First-principles data

HISS predicts that Li on Zn's site next to a vacancy of In in InGaZnO4 (P2/m) (with its cations ordered, on the In site with 6 O neighbours at a mean 2.19 Å, net spin 3 μB at charge +1 and 2 μB at charge 0) (remark: the same atoms are lower as another defect; the carrier changes its orbital on the way; from an extrapolated curve; such barriers missed their lab check, and real ones can be far lower) has a classical capture barrier from the configuration-coordinate curves (electron capture at charge +1) of 0.43 eV and a classical capture barrier from the configuration-coordinate curves (hole capture at charge 0) of 0.03 eV. r2SCAN predicts that the point defect $\mathrm{Si_{Hf}}$ in baddeleyite-type HfO$_{2}$ (M$_{tot}$ = 0 μ_B at q = 0, M$_{tot}$ = 1 μ_B at q = -1, metastable state at q = 0) (remark: one vibration describes it poorly; the host also self-traps holes; such barriers missed their lab check, and real ones can be far lower) has a classical capture barrier from the configuration-coordinate curves (hole capture at charge -1) of 2.26 eV. r2SCAN predicts that the point defect $\mathrm{S_{Si}}$ in zinc-blende Si$_{0.5}$Ge$_{0.5}$ (#216) (ordered alloy, total magnetic moment 0 μB for q = +2 and 1 μB for q = +1) (remark: such barriers missed their lab check, and real ones can be far lower) has a classical capture barrier from the configuration-coordinate curves (hole capture at charge +1) of 0.10 eV and a Marcus capture barrier (hole capture at charge +1) of 0.10 eV. HSE06 predicts that S on O's site in bixbyite In2O3 (Ia-3) (net spin 0 μB at charge +6 and 1 μB at charge +5) (remark: it has rearranged away from the named sites; the same atoms are lower as another defect; a lower electronic state was found; one charge is never the lowest (negative U); an unsure charge correction; one vibration describes it poorly; the host also self-traps holes; such barriers missed their lab check, and real ones can be far lower) has a classical capture barrier from the configuration-coordinate curves (hole capture at charge +5) of 0.58 eV. HSE06 predicts that the point defect $\mathrm{Sb_{Al}}$ in α-Al$_{2}$O$_{3}$ (#167) (total magnetization (μB): 1 for q = -1, 0 for q = -2) (remark: such barriers missed their lab check, and real ones can be far lower) has a classical capture barrier from the configuration-coordinate curves (electron capture at charge -1) of 0.02 eV and a Marcus capture barrier (electron capture at charge -1) of 0.02 eV. DD-r2SCAN gives the point defect $\mathrm{Fe_{i}}$ in beta-Si$_{3}$N$_{4}$ (total magnetization (μB): 2 for q = -2, 1 for q = -3) (remark: the same atoms are lower as another defect; may be a broken-symmetry spin state; the carrier changes its orbital on the way; from an extrapolated curve; such barriers missed their lab check, and real ones can be far lower) a classical capture barrier from the configuration-coordinate curves (electron capture at charge -2) of 0.04 eV. DD-r2SCAN predicts that vanadium in an interstitial position in diamond cubic Si (#227) (total magnetization (μB): 4 for q = +1, 5 for q = 0) (remark: the spin is unsure; this level is far from its measurements; such barriers missed their lab check, and real ones can be far lower) has a classical capture barrier from the configuration-coordinate curves (electron capture at charge +1) of 0.87 eV and a Marcus capture barrier (electron capture at charge +1) of 0.64 eV. DD-r2SCAN gives the point defect $\mathrm{Li_{Zn}}$ in zincite (ZnO) (total magnetization (μB): 1 for q = 0, 0 for q = -1) (remark: this level is far from its measurements; such barriers missed their lab check, and real ones can be far lower) a classical capture barrier from the configuration-coordinate curves (electron capture at charge 0) of 0.45 eV. r2SCAN gives interstitial Ag in α-quartz SiO2 (P3221) (net spin 0 μB at charge +1 and 1 μB at charge 0) (remark: one charge is never the lowest (negative U); one vibration describes it poorly; from an extrapolated curve; such barriers missed their lab check, and real ones can be far lower) a classical capture barrier from the configuration-coordinate curves (electron capture at charge +1) of 0.01 eV, a Marcus capture barrier (electron capture at charge +1) of 0.02 eV and a Marcus capture barrier (hole capture at charge 0) of 1.67 eV. DD-r2SCAN predicts that a vacancy of O next to interstitial H in β-Ga2O3 (C2/m) (on the O site with 3 Ga neighbours at a mean 1.91 Å, net spin 1 μB at charge +2 and 0 μB at charge +1, in a metastable form at charge +1) (remark: one charge is never the lowest (negative U); the pair isn't bound at some charges; from an extrapolated curve; such barriers missed their lab check, and real ones can be far lower) has a classical capture barrier from the configuration-coordinate curves (electron capture at charge +2) of 0.40 eV. r2SCAN predicts that Sb on Ga's site in wurtzite GaN (P63mc) (net spin 1 μB at charge +1 and 0 μB at charge 0) (remark: one vibration describes it poorly; from an extrapolated curve; such barriers missed their lab check, and real ones can be far lower) has a classical capture barrier from the configuration-coordinate curves (hole capture at charge 0) of 0.31 eV. DD-r2SCAN gives the point defect $\mathrm{Ag_{Si}}$ in 4H-SiC (Si(h) site, total magnetization 1 μ_B (q = -2) and 0 μ_B (q = -3), metastable structure at q = -3) (remark: such barriers missed their lab check, and real ones can be far lower) a classical capture barrier from the configuration-coordinate curves (electron capture at charge -2) of 0.24 eV and a Marcus capture barrier (electron capture at charge -2) of 0.25 eV. DD-r2SCAN gives a vacancy of Ge next to interstitial H in diamond-cubic Ge (Fd-3m) (net spin 1 μB at charge -2 and 0 μB at charge -3) (remark: less sure for a partly filled level; from an extrapolated curve; such barriers missed their lab check, and real ones can be far lower) a classical capture barrier from the configuration-coordinate curves (electron capture at charge -2) of 0.02 eV and a classical capture barrier from the configuration-coordinate curves (hole capture at charge -3) of 2.00 eV. DD-r2SCAN gives the point defect $\mathrm{Ge_{Zr}}$ in monoclinic ZrO$_{2}$ (total magnetization (μB): 0 for q = 0, 1 for q = -1) (remark: one charge is never the lowest (negative U); from an extrapolated curve; such barriers missed their lab check, and real ones can be far lower) a classical capture barrier from the configuration-coordinate curves (electron capture at charge 0) of 0.01 eV and a Marcus capture barrier (electron capture at charge 0) of 0.01 eV. HSE06 gives the point defect $\mathrm{Zn_{Si}}$ in sinoite (Si$_{2}$N$_{2}$O) (total magnetization (μB): 1 for q = -1, 0 for q = -2) (remark: the carrier changes its orbital on the way; from an extrapolated curve; such barriers missed their lab check, and real ones can be far lower) a classical capture barrier from the configuration-coordinate curves (hole capture at charge -2) of 0.42 eV. HSE06 predicts that the point defect $\mathrm{Ni_{Al}}$ in wurtzite AlN (total magnetization (μB): 2 for q = -1, 1 for q = -2) (remark: such barriers missed their lab check, and real ones can be far lower) has a classical capture barrier from the configuration-coordinate curves (electron capture at charge -1) of 0.02 eV and a Marcus capture barrier (electron capture at charge -1) of 0.01 eV.